Within r²SCAN+rVV10, AlTe2 (C2/m, No. 12) is found to have a computed monolayer bandgap with SOC of 0.97 eV.